Ca6TiO8 (Fm-3m, cubic), temperature: 600 K by r2SCAN → upper cut-off frequency enclosing 50% of the integrated spectral thermal conductivity κ(ω) 81 1/cm, upper cut-off frequency enclosing 90% of the integrated spectral thermal conductivity κ(ω) 240 1/cm
BiScTe3 (R3m), at 600 K by r2SCAN+rVV10 → upper cut-off frequency enclosing 50% of the integrated spectral thermal conductivity κ(ω) 30 1/cm, upper cut-off frequency enclosing 90% of the integrated spectral thermal conductivity κ(ω) 72 1/cm
CdZnSn2Sb4 (I-4, tetragonal), temperature: 600 K by r2SCAN+rVV10 → upper cut-off frequency enclosing 50% of the integrated spectral thermal conductivity κ(ω) 26 1/cm, upper cut-off frequency enclosing 90% of the integrated spectral thermal conductivity κ(ω) 72 1/cm
Sc2P3N7 (P-421m, tetragonal), temperature: 300 K by r2SCAN → upper cut-off frequency enclosing 50% of the integrated spectral thermal conductivity κ(ω) 92 1/cm, upper cut-off frequency enclosing 90% of the integrated spectral thermal conductivity κ(ω) 278 1/cm
Ba3PtSe2 (Immm, orthorhombic), temperature: 600 K by r2SCAN+rVV10 → upper cut-off frequency enclosing 50% of the integrated spectral thermal conductivity κ(ω) 39 1/cm, upper cut-off frequency enclosing 90% of the integrated spectral thermal conductivity κ(ω) 93 1/cm
Ba4PtTi2O10 (Cmce, orthorhombic), temperature: 600 K by r2SCAN → upper cut-off frequency enclosing 50% of the integrated spectral thermal conductivity κ(ω) 53 1/cm, upper cut-off frequency enclosing 90% of the integrated spectral thermal conductivity κ(ω) 429 1/cm
EuSbO4 (P21/c, monoclinic), temperature: 600 K by r2SCAN → upper cut-off frequency enclosing 50% of the integrated spectral thermal conductivity κ(ω) 60 1/cm, upper cut-off frequency enclosing 90% of the integrated spectral thermal conductivity κ(ω) 217 1/cm
Ba2PO3N (Pnma, orthorhombic), temperature: 300 K by r2SCAN → upper cut-off frequency enclosing 50% of the integrated spectral thermal conductivity κ(ω) 44 1/cm, upper cut-off frequency enclosing 90% of the integrated spectral thermal conductivity κ(ω) 230 1/cm
Sr3ZnCoO6 (C2/c, monoclinic), temperature: 600 K by r2SCAN+U → upper cut-off frequency enclosing 50% of the integrated spectral thermal conductivity κ(ω) 65 1/cm, upper cut-off frequency enclosing 90% of the integrated spectral thermal conductivity κ(ω) 217 1/cm
Mn2(AsO4)(OH) (Pnnm, orthorhombic), temperature: 300 K by r2SCAN+U → upper cut-off frequency enclosing 50% of the integrated spectral thermal conductivity κ(ω) 49 1/cm, upper cut-off frequency enclosing 90% of the integrated spectral thermal conductivity κ(ω) 143 1/cm
CrO(SeO4) (P-1), at 600 K by r2SCAN → upper cut-off frequency enclosing 50% of the integrated spectral thermal conductivity κ(ω) 83 1/cm, upper cut-off frequency enclosing 90% of the integrated spectral thermal conductivity κ(ω) 410 1/cm
BAsO3 (P21/c, monoclinic), temperature: 300 K by r2SCAN+rVV10 → upper cut-off frequency enclosing 50% of the integrated spectral thermal conductivity κ(ω) 44 1/cm, upper cut-off frequency enclosing 90% of the integrated spectral thermal conductivity κ(ω) 278 1/cm
FeScF6 (R-3, rhombohedral), temperature: 300 K by r2SCAN+U → upper cut-off frequency enclosing 50% of the integrated spectral thermal conductivity κ(ω) 93 1/cm, upper cut-off frequency enclosing 90% of the integrated spectral thermal conductivity κ(ω) 350 1/cm
TiSn9O20 (C2/m, monoclinic), temperature: 300 K by r2SCAN → upper cut-off frequency enclosing 50% of the integrated spectral thermal conductivity κ(ω) 83 1/cm, upper cut-off frequency enclosing 90% of the integrated spectral thermal conductivity κ(ω) 194 1/cm
H-LaBO3 (P21/m), at 300 K by r2SCAN → upper cut-off frequency enclosing 50% of the integrated spectral thermal conductivity κ(ω) 59 1/cm, upper cut-off frequency enclosing 90% of the integrated spectral thermal conductivity κ(ω) 235 1/cm
BaGe(BO3)2 (R-3, rhombohedral), temperature: 300 K by r2SCAN → upper cut-off frequency enclosing 50% of the integrated spectral thermal conductivity κ(ω) 59 1/cm, upper cut-off frequency enclosing 90% of the integrated spectral thermal conductivity κ(ω) 224 1/cm
Cs3Na2SnP3 (Cmce), at 300 K by r2SCAN+rVV10 → upper cut-off frequency enclosing 50% of the integrated spectral thermal conductivity κ(ω) 27 1/cm, upper cut-off frequency enclosing 90% of the integrated spectral thermal conductivity κ(ω) 96 1/cm
Ba2MnHfSe5 (Cmc21), at 600 K by r2SCAN+rVV10 → upper cut-off frequency enclosing 50% of the integrated spectral thermal conductivity κ(ω) 30 1/cm, upper cut-off frequency enclosing 90% of the integrated spectral thermal conductivity κ(ω) 86 1/cm
ordered In0.25Al0.75P (P-43m, cubic), temperature: 600 K by r2SCAN → upper cut-off frequency enclosing 50% of the integrated spectral thermal conductivity κ(ω) 66 1/cm, upper cut-off frequency enclosing 90% of the integrated spectral thermal conductivity κ(ω) 186 1/cm
Sr2ZnBiP (P21/m), at 600 K by r2SCAN+rVV10 → upper cut-off frequency enclosing 50% of the integrated spectral thermal conductivity κ(ω) 31 1/cm, upper cut-off frequency enclosing 90% of the integrated spectral thermal conductivity κ(ω) 93 1/cm
BaSnP2Se8 (P-3, trigonal), temperature: 300 K by r2SCAN+rVV10 → upper cut-off frequency enclosing 50% of the integrated spectral thermal conductivity κ(ω) 34 1/cm, upper cut-off frequency enclosing 90% of the integrated spectral thermal conductivity κ(ω) 163 1/cm
Nd2Tc2O7 (Fd-3m), at 600 K by r2SCAN → upper cut-off frequency enclosing 50% of the integrated spectral thermal conductivity κ(ω) 59 1/cm, upper cut-off frequency enclosing 90% of the integrated spectral thermal conductivity κ(ω) 206 1/cm
potassium cesium antimonide (Fm-3m, cubic), temperature: 300 K by r2SCAN+rVV10 → upper cut-off frequency enclosing 50% of the integrated spectral thermal conductivity κ(ω) 27 1/cm, upper cut-off frequency enclosing 90% of the integrated spectral thermal conductivity κ(ω) 105 1/cm
platinum pernitride (Pa-3, cubic), temperature: 600 K by r2SCAN → upper cut-off frequency enclosing 50% of the integrated spectral thermal conductivity κ(ω) 121 1/cm, upper cut-off frequency enclosing 90% of the integrated spectral thermal conductivity κ(ω) 221 1/cm
Cd4Be3Si3O12Te (P-43n), at 600 K by r2SCAN → upper cut-off frequency enclosing 50% of the integrated spectral thermal conductivity κ(ω) 36 1/cm, upper cut-off frequency enclosing 90% of the integrated spectral thermal conductivity κ(ω) 244 1/cm
AgInCr4Se8 (F-43m, cubic), temperature: 300 K by r2SCAN → upper cut-off frequency enclosing 50% of the integrated spectral thermal conductivity κ(ω) 33 1/cm, upper cut-off frequency enclosing 90% of the integrated spectral thermal conductivity κ(ω) 97 1/cm
GaAlSe3 (Cc, monoclinic), temperature: 600 K by r2SCAN+rVV10 → upper cut-off frequency enclosing 50% of the integrated spectral thermal conductivity κ(ω) 38 1/cm, upper cut-off frequency enclosing 90% of the integrated spectral thermal conductivity κ(ω) 83 1/cm
Zn2In2S5 (P63mc, hexagonal), temperature: 300 K by r2SCAN+rVV10 → upper cut-off frequency enclosing 50% of the integrated spectral thermal conductivity κ(ω) 44 1/cm, upper cut-off frequency enclosing 90% of the integrated spectral thermal conductivity κ(ω) 104 1/cm
gadolinium thiophosphate (I41/acd, tetragonal), temperature: 300 K by r2SCAN → upper cut-off frequency enclosing 50% of the integrated spectral thermal conductivity κ(ω) 30 1/cm, upper cut-off frequency enclosing 90% of the integrated spectral thermal conductivity κ(ω) 60 1/cm
yttrium(III) oxide (R-3c, rhombohedral), temperature: 300 K by r2SCAN → upper cut-off frequency enclosing 50% of the integrated spectral thermal conductivity κ(ω) 69 1/cm, upper cut-off frequency enclosing 90% of the integrated spectral thermal conductivity κ(ω) 185 1/cm
strontium diselenite (P-1, triclinic), temperature: 300 K by r2SCAN → upper cut-off frequency enclosing 50% of the integrated spectral thermal conductivity κ(ω) 35 1/cm, upper cut-off frequency enclosing 90% of the integrated spectral thermal conductivity κ(ω) 113 1/cm
CaTiTeO6 (P-31c, trigonal), temperature: 600 K by r2SCAN → upper cut-off frequency enclosing 50% of the integrated spectral thermal conductivity κ(ω) 71 1/cm, upper cut-off frequency enclosing 90% of the integrated spectral thermal conductivity κ(ω) 195 1/cm